alpha-MnTe (-3% biaxial strain in the (0001) plane) was studied in PBE+rVV10L, where its net moment equals 0.00 μB/atom. As measured, FeCo (Pm-3m) has a saturation moment per atom of 2.35 μB (CuZn type, 0 K, ordered state). B2 FeCo (space group Pm-3m) was studied in rev-vdW-DF2, where its net moment equals 2.21 μB/atom.